- VPt2Se4Te2 in C2/m, Bi dopant on a Te site (Bi_Te), site fraction 1/6: vdW-DF2 (remark: doubtful: it includes the strain energy of another functional's geometry) ΔE_sub 0.20 eV
- InAl4P2As3 in Cm, (010) surface plane, 6.0 Å thin film: HSE06 ionization potential 5.88 eV
- Mg3TaPd4 in P4/mmm, (110) surface plane, 4.1 Å thin film: HSE12s theoretical band gap Eg 0.00 eV
- Mg4In2AsPN8 in Pm: PBEsol volume 12.4 Å3/atom